Compound & Symmetry & Functional & W$_{adh}$ with Al(001) (DFT, r²SCAN) [J m⁻²] & Interfacial energy with Al(001) (r2SCAN) [J m⁻²] & Adhesion-to-cohesion ratio for contact with aluminum (001) at the r²SCAN level \\
\hline
EuTi$_{2}$Sb$_{2}$O & No. 123 & r²SCAN & 0.64 & 0.92 & 0.30 \\